Calculated properties

Compound & Symmetry & Functional & Result & expt. \\
\hline
Ar$_{2}$KRuF$_{6}$ & Fm$\bar{3}$m & r²SCAN & volumetric mass density 2.89 g/cm^3; signed distance to the hull of all other phases (positive above) 14 meV atom⁻¹; E$_{coh}$ per atom 3.14 eV/atom & - \\
FePO$_{4}$ & C222 & r²SCAN & volumetric mass density 1.69 g/cm^3; E$_{coh}$ per atom 5.31 eV/atom & FePO4 (α, P3121): density = 3.05 g/cm³ (298 K, average of five determinations, crystal structure) \\